Calculated properties

| crystal | space group | case | theory | remark | result |
|---|---|---|---|---|---|
| Heusler ZnNi2Ge | - | - | RPBE + Boltzmann transport with electron-phonon scattering | the same calculation in r2SCAN missed its lab check on Hall coefficients for a constant mean free path | ordinary R_H (295 K, B → 0) 0.391 ×10⁻¹⁰ m³/C; 295 K carrier Hall mobility (phonon scattering only) 1.3 cm² V⁻¹ s⁻¹ |
| gas-phase reaction PbI4 → PbI3 + I | - | - | ωB97M(2)//PBE0-D3(BJ) | - | bond-breaking enthalpy at 298 K 157.6 kJ mol⁻¹ |
| Ru–Cd pair (neutral atoms, isolated) | - | lowest electronic state found, relative to the separate atoms | scalar-relativistic LDA | not checked against measurements | interaction energy at a separation of 0.8 Å 575.6 eV; interaction energy at a separation of 0.9 Å 348.1 eV; interaction energy at a separation of 1 Å 219.3 eV; interaction energy at a separation of 1.1 Å 141.8 eV; interaction energy at a separation of 1.2 Å 92.25 eV; interaction energy at a separation of 1.3 Å 59.82 eV |
| methylated a-SiO2 representing SiOCH, with surface densities of 2.8 nm⁻² for Si-CH3 and 1.4 nm⁻² for OH | - | RuO4 adsorbed on a full inhibitor layer of (dimethylamino)trimethylsilane (bound by SiMe3(NMe2) + H* → SiC3H9* + C2H7N; 0.7 per nm²), 1.45 nm² cell, gas at 10 Pa | transition-state theory on HSE06-D3(BJ)//r2SCAN+rVV10 | not checked against measurements; one patch of a glass that a learned potential made; the slab may have a lower form; with estimated vibrations | log10(θ) at adsorption-desorption equilibrium for the intact molecule, 250 °C, reactions ignored -5.6 |
| VSi2 | P6_222, no. 180 | atomic site-swapping disorder, long-range order parameter 0.90, where 1 is ordered and 0 random | PBEsol | - | shortest V–V distance 2.43 Å; closest V···Si contact 2.37 Å; shortest Si–Si distance 2.37 Å |
| H2PO4⁻-assisted hydrolysis of the Si–N bond in Si(NHSiH3)2(NH2)-NH2 (a silicon nitride cluster model) in aqueous solution | - | 3 further explicit waters, etchant at 1 mol/L, associative path | PBE0-D3(BJ)/SMD//B3LYP-D4 | this method missed its lab check | complexation free energy at 25 °C (reactant complex minus separated reactants) 9.4 kJ mol⁻¹; ΔG‡(TS1) vs. separated reactants (Si–O formation, 25 °C) 34.8 kJ mol⁻¹; Gibbs free energy at 25 °C of adduct intermediate Int1 referenced to the infinitely separated reactants -16.3 kJ mol⁻¹; ΔG‡(TS2, H transfer) measured from the separated reactants at 25 °C 27.4 kJ mol⁻¹; Gibbs energy ΔG of the 2nd intermediate (addition complex) relative to the infinitely separated reactants at 25 °C -30.8 kJ mol⁻¹; G_rel of the 3rd TS (Si-O bond-forming step, T = 25 °C, zero at separated reactants) 18.0 kJ mol⁻¹ |
| Ge-Ge bond breaking by HF in aqueous germanium etching (cluster model GeF3-GeH3) | - | 3 further explicit waters, etchant at 1 mol/L, associative path | ωB97M-V/SMD//B3LYP-D4 | this method missed its lab check; ωB97M-V's barriers for Ge and SiGe are far above those from measured etch rates | gas-phase electronic contribution to ΔG‡ at 25 °C 210.6 kJ mol⁻¹; solvation contribution to the Gibbs free energy of activation (implicit solvent, 25 °C) -78.2 kJ mol⁻¹; ZPE contribution to ΔG‡ at 25 °C -0.5 kJ mol⁻¹; thermal enthalpy term in the activation free energy at 25 °C -0.7 kJ mol⁻¹; ΔG‡ − ΔH‡ at 25 °C (entropic term, −TΔS‡) 54.4 kJ mol⁻¹ |
| gas-phase reaction Ti(OEt)4 → TiH(OEt)3 + MeCHO | - | - | CCSD(T)//PBE0-D3(BJ) | not checked against measurements; the saddle lies below the separated products | ΔH‡_298K for a single step 205.7 kJ mol⁻¹ |
| product complex of the gas-phase reaction Hf(N(CH3)2)3Cp + SiH3NHSiH3 → Hf(N(SiH3)2)(N(CH3)2)2Cp + HN(CH3)2 | - | singlet; second reactant: a molecular model of an imide bridge; surface modeled: silicon nitride | ωB97M-V//ωB97X-D3(BJ) | not checked against measurements | relative enthalpy ΔH at 298 K (isolated reactants taken as zero) -72.3 kJ mol⁻¹ |
| hydroxyl-covered anatase TiO2(001) with a terminal OH density of 4.7 × 10¹⁴ cm⁻² | - | Ti atom (in C6H18N3Ti; bonded to 3 N, and to O of the surface) of the adsorbed product of the step O-H* + Ti(NMe2)4 → O-Ti(NMe2)3* + HNMe2, coverage 0.78 per nm² | HSE06 ΔSCF on r2SCAN+rVV10 geometries | not checked against measurements; the real surface's full reconstruction is left out; the product may have lower forms; less sure for a transition metal in a compound | core-level Ti 2p3/2 binding-energy shift (relative to Ti bonded to 4 N in gaseous Ti(NMe2)4) 0.42 eV |
| InGaZnO4 in a low-density amorphous state at 4.75 g/cm³ | - | O atom (bonded to 2 In and 1 Ga; 3.48 Å from the defect) at an O vacancy holding one H (charge +1; as H on metal; the missing O was bonded to 2 In and 1 Ga; nearest metals Ga at 1.8 Å, In at 2.3 Å, In at 2.7 Å, Zn at 3.2 Å and In at 3.5 Å) | HSE06 on r2SCAN geometries | such values missed their lab check; a learned potential made the glass | C_Q(¹⁷O) 4.95 MHz |
| gas-phase dissociation Zn(allyl)Me → Zn(allyl) + CH3 | - | - | r2SCAN-D4//ωB97X-D3(BJ) | not checked against measurements | energy required to break the bond at T = 0 K 2.79 eV |
| c-In2O3 | - | (Hf_{In} + V_{In}) complex, charge -2, on the In site with 6 O at 2.18 Å and the In site with 6 O at 2.13 to 2.23 Å, atom: O with 1 Hf at 2.05 Å and 2 In at 2.07 to 2.11 Å, 2.1 Å from the defect | r2SCAN ΔSCF | such values missed their lab check | binding-energy shift of the O 1s photoemission peak from its position in the defect-free material -1.01 eV; O 1s initial-state CLS vs. defect-free bulk -1.25 eV; ΔE_B(O 1s) due to final-state effects (vs. the pristine host) 0.24 eV |
| CH2CH2OH(a) → CHCH2OH(a) + H(a) on the Co(0001) facet | - | - | harmonic transition-state theory on RPBE//rev-vdW-DF2 | - | 200 °C forward rate constant, log10(k/s⁻¹) 8.6; 300 °C forward rate constant, log10(k/s⁻¹) 9.4; 400 °C forward rate constant, log10(k/s⁻¹) 10.0; log10 of the reverse reaction rate per site in s⁻¹ at unit coverages and 300 °C 7.9 |
| reaction Ru(EtCp)(dmpd)* → Ru(EtCp)* + dmpd* on Ru(0001) precovered with 5.0 H per nm² | - | 1.59 nm² cell, dmpd: 2,4-dimethylpentadienyl | optB88-vdW//rev-vdW-DF2 | the same calculation in rev-vdW-DF2 missed its lab check on clean surfaces' barriers; the search may have missed a lower arrangement of the layer; DFT didn't follow the whole path | E_a from the adsorbed reactant 0.71 eV |
| CH2CH* fragmentation step giving CH2* + CH* on an Cu(111) slab | - | - | rev-vdW-DF2 | - | C–C separation in the transition state of the bond undergoing scission 2.29 Å; magnitude of the imaginary vibrational wavenumber at the saddle point, slab kept rigid 113 1/cm; net adsorbate charge at the transition state from Bader analysis -0.84 e; E_ZPE(TS) − E_ZPE(IS) -0.11 eV |
| amorphous Ta2O5 with 4.7 OH per nm² | - | reaction BuPO3H2 → O2P(OH)Bu* + H* (by O-H scission; BuPO3H2 = butylphosphonic acid), 1.27 nm² cell | rev-vdW-DF2//r2SCAN+rVV10 | not checked against measurements; one patch of a glass that a learned potential made; the slab has a lower form | E(adsorbed products) − E(separated reactants) -1.76 eV |
| gaseous HfF2(OH) | - | name: difluoro(hydroxo)hafnium | ωB97M-V//ωB97X-D3(BJ) | - | Hf 5d character of the orbital vacated on vertical ionization 50 %; Hf 6s character of the orbital vacated on vertical ionization 44 %; vacated-MO fraction outside the free atoms' occupied AO shells (vertical ionization) 6 %; hole-orbital RMS radius (vertical ionisation) 1.6 Å |
| GaSc3C | Pm-3m, no. 221 | r2SCAN structure | PBEsol | its Fermi surface is small, so slight doping could change this greatly | ρ₀λ figure of merit in the constant-mean-free-path approximation 267 ×10⁻¹⁶ Ω m² |
| amorphous form of Ga2O3 | - | Ga atom (with a share of the trapped electrons; neighbours O at 1.89, 1.95 and 1.96 Å; nearest metal Ga at 2.42 Å; 3.6 Å from the defect) at interstitial H (charge -1; as a hydroxyl; nearest metals Ga at 2.6 Å, Ga at 2.6 Å, Ga at 2.8 Å, Ga at 2.9 Å and Ga at 3.1 Å) | HSE06 ΔSCF on r2SCAN geometries | not checked against measurements; a learned potential made the glass; metals trap two of the electrons, and in HSE06 such forms are almost never as stable as charge +1; includes a lasting rearrangement of the glass; without the cell's charged background, about 0.2 eV higher per unit of positive charge | ΔE_B(Ga 2p) with respect to the pristine-film Ga average -0.91 eV |
| Zn-Si co-doped wurtzite GaN with 8.33% Zn and 8.33% Si on the cation sites | - | stress-free, one quasi-random Ga40Zn4Si4N48 cell, uniform polarization reversal through the layered hexagonal structure | r2SCAN+rVV10 | - | average relative displacement of anions and cations on polarization reversal 1.272 Å; Z* of an anion averaged over its travel -2.97 e |
| AlAgLi2 | F-43m, no. 216 | - | LAK | not checked against measurements | ρ₀λ figure of merit in the constant-mean-free-path approximation 8.85 ×10⁻¹⁶ Ω m² |
| HF adsorbed on bare InP(110) | - | coverage 0.68 per nm², intact | r2SCAN+rVV10 | - | Bader charge on the adsorbate (net, positive for electron loss) -0.10 e; E_vac(after adsorption) − E_vac(before adsorption) 0.05 eV |
| (110) silicon with a SiO2 overlayer | - | Si dangling bond (backed by three Si, a centre of the Pb family) near the interface, 1.0 Å into the Si from interface 1 | TASK | one site in one model; the same calculation in HSE06 failed its lab check | (0/-1) charge transition level above the Si VBM 0.64 eV |
| vapor-phase HI addition to WOF4 producing W(OH)F4I | - | - | ωB97M-V//ωB97X-D3(BJ) | not checked against measurements | 298 K activation enthalpy for the singlet channel measured from the separated-reactant asymptote 101.3 kJ mol⁻¹ |
| antipolar Pbca phase of Hf0.5Zr0.5O2 with Y substituted on 12.5% of the cation sites and 3.12% of the O sites vacant for charge compensation | - | stress-free, one quasi-random Hf14Zr14Y4O62 cell | HSE06 on r2SCAN+rVV10 geometries | not checked against measurements | calculated bandgap energy (counting any defect levels) 5.32 eV |
| a-Si3N4 with an areal density of 4.3 per nm² for NH2 and 4.3 per nm² for NH | - | reaction Mo(CO)6 → Mo(CO)5* + CO at a full inhibitor layer of butylamine (bound by BuNH2 → C4H11N*; 1.7 per nm²), less one molecule per cell,, 1.16 nm² cell, gas at 10 Pa | transition-state theory on r2SCAN+rVV10 | not checked against measurements; its edge-sharing tetrahedra may be unusually reactive; one patch of a glass that a learned potential made; the slab has a lower form; with estimated vibrations | Arrhenius activation energy of the reaction from the adsorbed state at 250 °C 1.13 eV; log10 of the prefactor of the reaction from the adsorbed state in s⁻¹ at 250 °C 12.2; log10(k/s⁻¹) from the adsorbed state at 250 °C 1.3; common logarithm of the rate coefficient for the reverse process (per second) at 250 °C 7.4; log10 of the reaction probability at 250 °C -10.5 |
| substitutional Br at the Ta site 4.0 Å below the Al-terminated Al3Ta(110) surface | - | Br relaxes off the site | r2SCAN+rVV10 on rescaled rev-vdW-DF2 geometries | the same calculation in rev-vdW-DF2 missed its lab check on pure metals | substitutional formation energy E_f (μ_Br from gaseous HBr minus 1/2 H2, μ_Ta from bulk solid Ta) 3.89 eV |
| wet-etch step in which NH3 in water breaks the Ge-O bond of Ge(OH)3-OSiH3 (cluster model of the oxide formed on SiGe) | - | 3 further explicit waters, etchant at 1 mol/L, associative path | PBE0-D3(BJ)/SMD//B3LYP-D4 | this method missed its lab check | complexation free energy at 25 °C (reactant complex minus separated reactants) 21.7 kJ mol⁻¹; ΔG‡(TS1) vs. separated reactants (Ge–N formation, 25 °C) 39.8 kJ mol⁻¹; Gibbs free energy at 25 °C of adduct intermediate Int1 referenced to the infinitely separated reactants 12.3 kJ mol⁻¹; Gibbs energy at 25 °C of the second transition state, where the germanium–oxygen bond forms, referenced to infinitely separated reactants 38.4 kJ mol⁻¹; Gibbs energy ΔG of the 2nd intermediate (addition complex) relative to the infinitely separated reactants at 25 °C 37.1 kJ mol⁻¹; ΔG‡ of TS3 (step with 2 H transfers) with respect to the separated reactants at 25 °C 67.0 kJ mol⁻¹ |
| interstitial O in amorphous In-Ga-O with an In/Ga atomic ratio of 1/5 | - | at a site where it rests at charge 0 as a peroxide ion, with O bonded to Ga at 1.88 Å, In at 2.13 Å, and O bonded to Ga at 1.86 Å | DD-PBE0 | a learned potential made the glass; not checked against measurements, and a related check on crystals missed; a single hole may be bound too weakly; one site in one model | (0/−) defect level below the bottom of the conduction band 1.41 eV; (0/−) defect level above the top of the valence band 2.91 eV |
| RhSi | Pnma, no. 62 | single Si self-diffusion hop by the vacancy mechanism, 3.71 Å jump with fractional vector -0.5, 0, -0.39 | PBEsol + a wind-force scattering model | the same calculation in r2SCAN missed its lab check; may be far off, as the crystal has few carriers; the calculated sign isn't robust; its sign is often wrong in transition metals | electron-wind coefficient K = Z*_wind ρ for current along the jump (negative for a push along the electron flow) -96 uOhm cm |
| diamond cubic Si | - | (Ge_{Si} + N_{Si}) complex, charge 0, spin 1/2, about C3v symmetry, nucleus: Si with 4 Si at 2.35 to 2.36 Å, 5.86 Å from the atom with the most spin, mean of 3 alike | HSE06 | sensitive to the k-mesh; the isotropic part lacks core polarization | ²⁹Si principal hyperfine coupling constant (smallest in magnitude) -16.9 MHz; ²⁹Si A-tensor principal component of second-largest magnitude -17.5 MHz; ²⁹Si principal hyperfine coupling constant of largest magnitude -23.5 MHz |